First-principles data

Task: estimate the LDA result for Cu replacing Hg (Cu(Hg)) (site 4 of 4) in Hg7STe6 (I-4m2, #119) (1 of 14 replaced).
Answer: calculated occupied-unoccupied gap 0.000 eV